At the BLYP level, the (111) surface of Fr2TaCl6 [Fm-3m] (18.0 Å film) (remark: doubtful: it includes the strain energy of another functional's geometry) shows a surface energy σ of 0.0 J m⁻².
According to GGA-PBEsol, a neutral vacant Zr site in ordered Hf0.5Zr0.5AuGe2 [P4mm, tetragonal] (32-atom cell) has a density of states within about 0.4 eV of the Fermi energy of 0.445 states/eV per atom.
According to SevenNet-0 (machine-learned potential), Ag3 Na9 O16 Sb4 [P2, monoclinic] has a θ_D from elastic constants of 306.2 K.
According to HSE, Ba1 La2 O6 Ru1 [R-3, rhombohedral] has a calculated electronic gap between occupied and empty levels of 2.131 eV and a largest on-site spin moment of 1.629 μB.
According to HSE, Y3ScC2Se2 [P3m1] has a lattice parameter a of 3.694 angstrom, a c of 12.99 angstrom, a ρ of 5.341 g cm⁻³, a mean distance to the closest neighbouring atom of 2.581 angstrom and a smallest interatomic separation of 2.443 angstrom.
According to GGA-PBEsol, Ag1 Au2 Mg2 [P4/mbm, tetragonal] has a calculated bandgap of 0.0 eV.
At the HSE06+D3(BJ) level, As substituting for Se (site 1 of 5) in HfSSe [P1] (1 in 10) (remark: doubtful: it includes the strain energy of another functional's geometry) shows a substitutional energy of 2.6 eV.
At the HSE level, neutral antisite Ag on the Al sublattice (site 3 of 4) in Ag1 Al7 [P4/mmm, tetragonal] (32-atom cell, Al-rich) (remark: doubtful: it includes the strain energy of another functional's geometry) shows an E_f of 0.0 eV.
At the r²SCAN level, the (100) surface of TiAl6 [C2/m] (4.7 Å film) shows a surface energy σ of 1.0 J m⁻².
According to HSE12, the (11-20) surface of FeCo6Pd [P3m1] (3.8 Å film) has a calculated bandgap of 0.0 eV.
At the HSE level, a (110)-oriented surface of Heusler HfPd2Sn (6.9 Å film) shows a density of states within about 0.2 eV of the Fermi energy of 0.531 states/eV per atom.
According to r²SCAN, a film with its surfaces parallel to the (001) planes of Cu1 Nb2 (about 9 Å thick, with Zr for the outermost Nb) has a work function Φ of 4.0 eV.
At the r²SCAN+SOC level, neutral antisite Ta on the Nb sublattice (site 2 of 3) in Nb6 Ta1 [I4/mmm, tetragonal] (35-atom cell) shows a density of states within about 0.4 eV of the Fermi energy of 1.362 states/eV per atom.
At the HSE level, a W-on-Ga substitution in zinc-blende GaN (1 in 16) (remark: doubtful: the moment doesn't fit the electron count, so bands are partly filled on this k-mesh) shows a calculated width of the largest electronic gap close to E_F of 2.099 eV, a calculated electronic gap between occupied and empty levels of 0.000 eV, a net spin magnetization integrated over the cell of 2 μB and a largest on-site spin moment of 1.039 μB. In the lab, undoped GaN (zincblende, F-43m) shows a band gap of 3.28 eV.
At the r²SCAN level, a Cl-on-O substitution (site 3 of 4) in ordered Mg0.5Zn0.5O [Cmmm, orthorhombic] (1 in 12) shows a substitutional energy of 5.4 eV.
According to r²SCAN, F substituting for O (site 2 of 6) in SrLa3Ti4O12 [Pmm2] (1 in 24) has a density of states within about 0.4 eV of the Fermi energy of 0.419 states/eV per atom.
At the r²SCAN+rVV10 level, a (11-20)-oriented surface of Cr1 Li1 Se2 [R-3m, rhombohedral] (11.0 Å film) shows a net spin moment of 0.8 Bohr magnetons per atom.
According to WC, a (100)-oriented surface of Al1 Mo1 [P4/nmm, tetragonal] (6.4 Å film) has a density of states within about 0.2 eV of the Fermi energy of 0.889 states/eV per atom.
At the GGA-PBEsol level, Al substituting for Ga (4-fold site) in SrRh2Ga2 [Cmme] (1 in 12) shows a substitutional energy of -0.2 eV.
According to r²SCAN+SOC, As1 Mg1 Ru1 [P-62m, hexagonal] has a formation energy per atom of -0.4 eV/atom.
At the GGA-PBEsol level, Cl4 Cs2 I2 Nb1 [I4/mmm, tetragonal] (remark: without LO-TO splitting) shows a top zone-centre optical mode of 310 1/cm.
At the GGA-PBEsol level, a neutral vacant Cu site in Ca1 Cu1 Ga2 Pt1 [I-4m2, tetragonal] (25-atom cell) shows a density of states within about 0.4 eV of the Fermi energy of 0.475 states/eV per atom.
According to HISS, CaPd4In2 [I4/mcm] has a calculated bandgap of 0.0 eV.
At the PBEsol+DMFT level, Cr1 Ir1 Si1 V1 [F-43m, cubic] shows a maximum long-time d-shell magnetic moment in the paramagnetic phase of 0.169 μB and a maximum short-time (τ = 0) d-shell moment of 1.837 μB.
At the r²SCAN level, Sc substituting for Ta in TaW2Mo [P4/mmm] (1 in 8) shows a density of states within about 0.4 eV of the Fermi energy of 0.442 states/eV per atom.
According to GGA-PBEsol, Br3 Cs1 Sr1 [R3c, rhombohedral] has a calculated min. direct gap of 4.450 eV.
At the r²SCAN level, a neutral vacant Hf site in Hf1 Pd1 Rh1 Sn1 [F-43m, cubic] (32-atom cell, from the pure elements) shows an E_f of 2.0 eV.
At the r²SCAN level, Br2 In1 Rb1 [C2/c, monoclinic] shows an average distance between Rb and its 6 nearest neighbours of 3.447 angstrom.
According to GGA-PBEsol, an O-on-N substitution in In1 N1 Zr3 [Cmcm, orthorhombic] (1 in 6) has a substitutional energy of -1.4 eV.
According to HSE, an In-on-Cd substitution (site 2 of 2) in Cd1 Te1 [Pmmn, orthorhombic] (1 in 12) has a calculated width of the largest electronic gap close to E_F of 1.157 eV and a calculated electronic gap between occupied and empty levels of 0.000 eV. In experiments on undoped Cd1 Te1 (phase not stated), the band gap is 1.5 eV (rounded value).
According to EV93, Ag1 Pt2 Sc4 [R-3m, rhombohedral] has a density of states within about 0.2 eV of the Fermi energy of 0.816 states/eV per atom.
At the r²SCAN+rVV10 level, a (11-20)-oriented surface of Cr1 K1 Se1 Te1 [R3m, rhombohedral] (5.9 Å film) shows a largest on-site spin moment of 3.368 μB.